Calculated properties

## a free-standing (001) film of 10 cation layers cut from rutile (P42/mnm) TiO2, 2×2 cell, with 4 H2O taken up on each face per 84 Å² cell
r2SCAN on r2SCAN+rVV10 geometries results
remark: not checked against measurements; these methods wrongly put other TiO2 phases below rutile
ΔE vs. bulk rutile (P42/mnm) + free H2O at 0 K: 91.3 meV per cation